DFT results

1. bare (111)-oriented copper surface, surface Cu atom (bonded to H and 9 Cu; 0.1 Å below the adsorbate-free surface's top heavy atom; one of 2 alike) beside the adsorbed product of the step SiH3(NiPr2) → SiH3* + NiPr2*, adsorbate coverage of 1.14 per nm²: r2SCAN on r2SCAN+rVV10 geometries (remark: the product may have lower forms) Bader charge of Cu (ground state) 0.03 e, Bader charge of Cu (with the core hole, counting its charge) 0.52 e